crystal  symmetry  theory  calculated E_gap [eV]
Ba2Pt2Ga2SnPbGe2  C2  hybrid DFT (HSE06)  0.00